H2 on an amorphous SiO2 surface with an Si-CH3 density of 4.1 nm⁻², coverage 0.69 per nm², intact
functional: r2SCAN+rVV10
remark: not checked against measurements; one small patch, and a learned potential made the glass
E_slab+ads − E_slab − E_ads,free: -0.09 eV